r2SCAN+rVV10 run on β-Ga₂O₃ (010), clean surface, top Ga atom (originally bonded to 3 O) carrying 3 Cl and 2 N2H4 (the surface has 3 H on its O atoms), 1.37 nm² cell (remark: a state may be metastable; the surface is metastable, as it has a lower form) finished: Ga Bader charge = 1.78 e, combined Bader charge of the ligands = -1.53 e, outward displacement of the Ga atom = 2.10 Å, shortest Ga–surface bond length = 1.90 Å, number of bonds still linking the Ga atom to the surface = 1